DFT results

An ordered alloy with Zr substituting for 1 of 16 Ru atoms in Ru (ruthenium) (P63/mmc) (cell formula Ru15Zr, SG P-6m2, charge 0, tensile axis [0001], other σ_ij = 0) was studied in r2SCAN meta-GGA (remark: run without spin, though a magnetic state lies lower at the highest stress), where its lateral strain ε_lat normal to the plane containing the load axis and [2-1-10] at 1% longitudinal tensile strain equals -0.2 %, its lateral strain ε_lat normal to the plane containing the load axis and [2-1-10] at 2.5% longitudinal tensile strain equals -0.6 %, its lateral strain ε_lat normal to the plane containing the load axis and [2-1-10] at 5% longitudinal tensile strain equals -1.1 %, its lateral strain ε_lat normal to the plane containing the load axis and [2-1-10] at 7.5% longitudinal tensile strain equals -1.5 %, its lateral strain ε_lat normal to the plane containing the load axis and [2-1-10] at 8.8% longitudinal tensile strain equals -1.7 % and its lateral strain ε_lat normal to the plane containing the load axis and [2-1-10] at 10% longitudinal tensile strain equals -1.9 %.